Simulation summary

With LAK on r²SCAN geometries, we obtain for Sn-doped anatase TiO2 (I41/amd) with 6.25% of the Ti sites substituted (1.8×10²¹ cm⁻³) (periodic array of neutral dopants, at the undoped r2SCAN lattice, no spin-orbit coupling) (remark: not checked against measurements) a number of free carriers per dopant in the host's bands of 0.00. With HSE06 on r²SCAN geometries, we obtain for heavily lead-doped 3C-SiC (F-43m, doping concentration 3.0×10²¹ cm⁻³, 6.25% Si-site substitution) (periodic array of neutral dopants, at the undoped r2SCAN lattice, no spin-orbit coupling) (remark: not checked against measurements) a number of free carriers per dopant in the host's bands of 0.00, a calculated band gap of the undoped host of 2.223 eV and a calculated gap between the doped cell's filled and empty bands (at the sampled k-points) of 2.271 eV. With LAK on r²SCAN geometries, we obtain for Ti-substituted rutile GeO2 (P42/mnm) ([Ti] = 1.5×10²¹ cm⁻³, 4.17% of Ge sites) (periodic array of neutral dopants, at the undoped r2SCAN lattice, no spin-orbit coupling) (remark: not checked against measurements) a number of free carriers per dopant in the host's bands of 0.00. With r²SCAN on r²SCAN+rVV10 geometries, we obtain for 2H-WS2 (P63/mmc) with a substitutional F_S density of 7.7×10²⁰ cm⁻³ (2.08% of the S sublattice) (bulk layered crystal, periodic array of neutral dopants, at the undoped r2SCAN+rVV10 lattice, site symmetry m, no spin-orbit coupling) (remark: not checked against measurements; another form is close in energy, and other methods may prefer it; one dopant per cell can't show mixed charge states) a number of free carriers per dopant in the host's bands of 0.00. Calculations on 3C-SiC (F-43m) with O on 6.25% of the Si sites (3.0×10²¹ cm⁻³) (periodic array of neutral dopants, at the undoped r2SCAN lattice, site symmetry mm2, no spin-orbit coupling) with LAK on r²SCAN geometries (remark: not checked against measurements; one dopant per cell can't show mixed charge states) yield a number of free carriers per dopant in the host's bands of 0.00. Calculations on heavily vanadium-doped 3C-SiC (F-43m, doping concentration 3.0×10²¹ cm⁻³, 6.25% Si-site substitution) (periodic array of neutral dopants, at the undoped r2SCAN lattice, site symmetry -42m, no spin-orbit coupling) with r2SCAN (remark: not checked against measurements; another form is close in energy, and other methods may prefer it; one dopant per cell can't show mixed charge states) yield a number of free carriers per dopant in the host's bands of 0.00. Calculations on Sr-substituted InGaZnO4 (R3m, 11.1% of the Zn sublattice, 1.4×10²¹ cm⁻³) (crystal with Ga and Zn in separate layers, periodic array of neutral dopants, at the undoped r2SCAN lattice, no spin-orbit coupling) with LAK on r²SCAN geometries (remark: not checked against measurements) yield a number of free carriers per dopant in the host's bands of 0.00. Calculations on Zn2SnO4 (P4122) with Zr on 25% of the Sn sites (3.1×10²¹ cm⁻³) (periodic array of neutral dopants, at the undoped r2SCAN lattice, no spin-orbit coupling) with r2SCAN (remark: not checked against measurements) yield a number of free carriers per dopant in the host's bands of 0.00. With LAK on r²SCAN geometries, we obtain for rutile GeO2 (P42/mnm) with Nb/(Nb+Ge) = 2.08% (7.5×10²⁰ cm⁻³) (periodic array of neutral dopants, at the undoped r2SCAN lattice, no spin-orbit coupling) (remark: not checked against measurements; one dopant per cell can't show mixed charge states) a number of free carriers per dopant in the host's bands of 0.00. With TASK on r²SCAN geometries, we obtain for GaSb (F-43m) with C on 1.56% of the Ga sites (2.7×10²⁰ cm⁻³) (periodic array of neutral dopants, at the undoped r2SCAN+rVV10 lattice, no spin-orbit coupling) (remark: not checked against measurements; one dopant per cell can't show mixed charge states) a number of free carriers per dopant in the host's bands of 0.00. Calculations on cubic BN (F-43m) doped with Ge on 1.56% of the N sites (1.3×10²¹ cm⁻³) (periodic array of neutral dopants, at the undoped r2SCAN lattice, site symmetry 3m, no spin-orbit coupling) with TASK on r²SCAN geometries (remark: not checked against measurements; another form is close in energy, and other methods may prefer it; one dopant per cell can't show mixed charge states) yield a number of free carriers per dopant in the host's bands of 0.00.